Simulation summary

compound, symmetry, method, calculated band gap [eV]
CdZnS2, Pmn21, r2SCAN, 1.93